Q: What does PBEsol give for CSi3 (No. 115)?
A: The lowest optical phonon frequency at Γ (imaginary shown as negative) is 178.9 cm⁻¹.

Task: estimate the PBEsol result for LaLuO3 (P3m1) (+1% uniaxial strain along [0001]).
Answer: lowest optical phonon frequency at Γ (imaginary shown as negative) 98.02 cm⁻¹, direction-averaged optical dielectric constant 4.763, direction-averaged n(0) 2.182 and birefringence (n_e − n_o) -0.038

Q: What does PBE+D3(BJ) give for Bi2Te2Se (No. 166) ((0001) biaxial strain, ε_∥ = -4.5%, ε_⊥ = 0)?
A: The lowest optical phonon frequency at Γ (imaginary shown as negative) is 45.99 cm⁻¹.

Task: estimate the MACE-MPA-0 (machine-learned potential) result for FeMoPAs (P3m1).
Answer: lowest optical phonon frequency at Γ (imaginary shown as negative) 150.1 cm⁻¹

Q: What does PBEsol give for YSc2N3 (No. 11)?
A: The lowest optical phonon frequency at Γ (imaginary shown as negative) is 144.9 cm⁻¹.

Q: What does PBE give for AgAuSn2 (No. 164)?
A: The lowest optical phonon frequency at Γ (imaginary shown as negative) is 62.31 cm⁻¹.

Task: estimate the rigid-ion Morse (force field) result for GeSi3O8 (No. 5) (at 4 GPa).
Answer: lowest optical phonon frequency at Γ (imaginary shown as negative) 96.55 cm⁻¹

Task: estimate the GFN1-xTB (tight binding) result for Ga2PAs (P3m1) (+1.6% biaxial strain in the (0001) plane).
Answer: lowest optical phonon frequency at Γ (imaginary shown as negative) 59.05 cm⁻¹

Task: estimate the BLYP result for NaCdP (No. 186).
Answer: lowest optical phonon frequency at Γ (imaginary shown as negative) 30.40 cm⁻¹

Task: estimate the PET-OMAD-S (machine-learned potential) result for Al2PSb (No. 115) ([110]–[001] shear strain: +3.6%).
Answer: lowest optical phonon frequency at Γ (imaginary shown as negative) 92.65 cm⁻¹

Task: estimate the vdW-DF-cx result for infinite-layer CaCoO2 (No. 123).
Answer: lowest optical phonon frequency at Γ (imaginary shown as negative) 209.2 cm⁻¹

Task: estimate the PET-MAD-S 1.6 (machine-learned potential) result for ZrHf2NbN4 (No. 65).
Answer: lowest optical phonon frequency at Γ (imaginary shown as negative) -97.12 cm⁻¹

Q: What does MACE-MPA-0 (machine-learned potential) give for Ba2PbTiO6 (No. 123)?
A: The lowest optical phonon frequency at Γ (imaginary shown as negative) is -303.0 cm⁻¹.

Q: What does SevenNet-0 (machine-learned potential) give for Y2Sc3InN6 (Cm)?
A: The lowest optical phonon frequency at Γ (imaginary shown as negative) is 108.6 cm⁻¹.

In experiments on unstrained NaNCO (F5_1 type, R3m), the refractive index is 1.627 (at 589 nm, along c).
Q: What does PBE give for NaNCO (No. 160) (+0.8% [0001] uniaxial strain)?
A: The lowest optical phonon frequency at Γ (imaginary shown as negative) is 109.9 cm⁻¹, the direction-averaged optical dielectric constant is 2.140, the direction-averaged n(0) is 1.463 and the birefringence (n_e − n_o) is 0.256.

Q: What does Tersoff (force field) give for SiGe (No. 164) (biaxial ε_∥ = +1.5%, (0001) plane)?
A: The lowest optical phonon frequency at Γ (imaginary shown as negative) is 59.21 cm⁻¹.